* amorphous indium-gallium oxide (1:1 In:Ga), In atom (neighbours O at 2.12, 2.19, 2.20 and 2.33 Å; nearest metal Ga at 3.12 Å; 1.99 Å from the defect) with the most spin in its sphere at an O vacancy (charge +1; the missing O was bonded to 2 In and 1 Ga; nearest metals In at 2.0 Å, In at 3.0 Å, Ga at 3.1 Å, Ga at 3.2 Å and Ga at 3.3 Å): r2SCAN (remark: a learned potential made the glass; this form is never the stable one in HSE06) net s spin on the atom (in its PAW sphere) 0.230 electrons, net p spin on the atom (in its PAW sphere) 0.096 electrons, net d spin on the atom (in its PAW sphere) -0.004 electrons
* H-terminated Si(001)-(2×1) stepped surface whose SB step edges are not rebonded, reaction SiHCl3(g) + H* → SiHCl2* + HCl(g) (exchange with a surface group; the two bonds swap partners) at a surface Si atom at a step's edge, cell cross-section 4.73 nm² parallel to the surface: transition-state theory on HSE06-D3(BJ)//r2SCAN+rVV10 (remark: not checked against measurements) log10 of the rate of crossing the barrier in s⁻¹ (from the gas at 1 Torr, per free site, 400 °C) -12.5, log10 of the rate of crossing the barrier in s⁻¹ (from the gas at 1 Torr, per free site, 600 °C) -9.1, log10 of the rate of crossing the barrier in s⁻¹ (from the gas at 1 Torr, per free site, 800 °C) -7.0, log10 of the rate of crossing the barrier in s⁻¹ (from the gas at 1 Torr, per free site, 1000 °C) -5.4, log10 of the rate constant of crossing the barrier in s⁻¹ (from the adsorbed state, 400 °C) -4.4, log10 of the rate constant of crossing the barrier in s⁻¹ (from the adsorbed state, 600 °C) -0.5
* the gas-phase dissociative electron attachment e⁻ + YH(OMe)2 → YH(OMe) + OCH3⁻: B2GP-PLYP-D3(BJ)//ωB97X-D3(BJ) (remark: not checked against measurements) thermochemical threshold energy at 0 K 3.46 eV
* monoclinic hafnium oxide (P21/c, No. 14), V_Hf center, total spin moment of 0 μB in the 0 charge state and 1 μB in the -1 charge state: HISS (remark: a lower electronic state was found; one vibration describes it poorly; such values missed their lab check) Huang Rhys factor (charge 0, from the geometry of charge -1) 39, effective phonon energy (charge 0, along the 0/-1 configuration coordinate) 73 meV, Huang Rhys factor (charge -1, from the geometry of charge 0) 140, effective phonon energy (charge -1, along the 0/-1 configuration coordinate) 30 meV
* interstitial O near the interface of amorphous Al2O3 on amorphous InGaZnO4, 1.5 Å into the amorphous InGaZnO4 from interface 1, bonded to 1 O at charge +2, bonded to 1 Al + 1 Ga at charge -2: HSE06 (remark: one site in one model; includes a wider rearrangement of the stack; the defect moves or rebonds away from this site; not converged with the cell's size; its depth differs with its charge; this method missed its lab check) transition level above valence band of amorphous InGaZnO4 (+1/-2) 1.31 eV, transition level below conduction band of amorphous InGaZnO4 (+1/-2) 1.31 eV, transition level above valence band of amorphous Al2O3 (+1/-2) 0.91 eV, transition level below conduction band of amorphous Al2O3 (+1/-2) 4.53 eV
* Pca21-phase ZrO2 doped with 6.25% Gd and 6.25% Sc (cation-site basis) and containing 3.12% compensating O vacancies (O-site basis), fully relaxed (zero stress), one Zr28Gd2Sc2O62 SQS realization, single ferroelectric domain, Voigt axes 1 ∥ long lattice vector and 3 ∥ P counted from fluorite: LDA (remark: not checked against measurements; a more distorted form of the stress-free polar phase is lower) piezoelectric constant e33 -1.25 C/m², piezoelectric constant e31 0.83 C/m², piezoelectric constant e32 -1.54 C/m², piezoelectric constant e15 0.14 C/m², piezoelectric constant e24 0.92 C/m²
* gaseous CdH2⁻, doublet, anion of: cadmium dihydride: ωB97X-D3(BJ) (remark: the ion is at best metastable) Hirshfeld charge on the Cd atom -0.46 e, Hirshfeld charge on each H atom -0.27 e, Hirshfeld spin population on the Cd atom 0.87, Hirshfeld spin population on each H atom 0.07
* hexagonal GaAs (gallium arsenide) (P63mc, No. 186), glide on (0001) with slip vector 1/3[1-100], glide-set plane: r2SCAN slip vector length 2.306 Å
* anatase TiO2 with 2 Zn for Ti and 2 O vacancies in 8 formula units, lowest arrangement found, stress-free, space group P21, the ideal anatase cell's axes a ≤ b: LDA (remark: not checked against measurements; the anatase cell is probably only metastable; the anatase cell is partly reconstructed; an anion lies between two sites, so this means little; includes local shifts around the defects) mean polar displacement of Ti along a 0.000 Å, mean polar displacement of Ti along b 0.000 Å, mean polar displacement of Ti along c 0.044 Å, ionic polarization from formal charges 12.7 μC/cm²
* clean Si(001)-(2×1) with one Sb atom in the nearest equivalent top-layer site not bonded to the reaction site, reaction PH3(g) → PH2* + H* (dissociative adsorption) at the two atoms of one dimer (bare Si and bare Si), cell cross-section 2.36 nm² parallel to the surface: r2SCAN+rVV10 P-Si distance at the transition state (a bond that the reaction forms) 2.28 Å, H-Si distance at the transition state (a bond that the reaction forms) 2.08 Å, P-H distance at the transition state (a bond that the reaction breaks) 1.56 Å, lower bound on the transition state's imaginary frequency 896 cm-1
* hexagonal GaN (gallium nitride) (P63mc, No. 186), WZ phase, relaxed shear along [1-100] on (0001), constant P = −2 GPa, τ and γ referenced to the hydrostatic state: r2SCAN (remark: not checked against measurements) ideal shear strength (first peak of the true stress) 21.5 GPa, engineering shear strain at the peak stress 33.4 %
* orthorhombic RhSi (rhodium silicide) (Pnma, No. 62), (001) face, outer planes as cut: Si/Si/Rh/Rh at depths of 0.0/0.7/1.7/2.3 Å, axes: 5.6 × 3.1 × 6.4 Å: rev-vdW-DF2 (remark: not checked against measurements) surface energy (at mid-range chemical potentials) 2.26 J/m2, surface energy (Si-poor limit) 2.73 J/m2, surface energy (Si-rich limit) 1.80 J/m2
* complex formation step Zn(HO2)2(H2O)3 + HO2⁻ ⇄ Zn(HO2)3(H2O)2⁻ + H2O in aqueous medium, ligand, in any protonation state: peroxide: ωB97M-V/SMD//B3LYP-D4 with 12 explicit outer waters plus a DLPNO-CCSD(T) correction found without them (remark: the same calculation in ωB97M-V/SMD missed its lab check; the method's mean absolute error on like measurements is 2.3 log units) log10 of the binding constant at 25 °C -0.6
* *CH2CH + *O → *C2H2 + *OH on Ru(10-11): rev-vdW-DF2 (remark: not checked against measurements) reaction energy (each species adsorbed separately) -0.09 eV
* surface Ru vacancy on Al/Ru-terminated Ru2Al3(110) (Os2Al3 structure), unreconstructed surface: RPBE (remark: the same calculation in r2SCAN missed its lab check on pure metals' adatoms; a lower path may exist; this ideal face wouldn't be stable in equilibrium; uses lower magnetic states in which it wasn't relaxed) migration barrier (across [-110]) 2.54 eV, activation energy of diffusion, formation plus migration (across [-110], stoichiometric crystal at 300 °C) 3.01 eV
* gaseous Si(OEt)4: PBE0-D3(BJ) dipole moment 0.00 D, HOMO energy -7.91 eV, computed HOMO-LUMO gap 7.79 eV, zero-point energy 752.5 kJ/mol, standard entropy at 298 K 553 J/(mol K), harmonic wavenumber of the strongest infrared band 1158 cm-1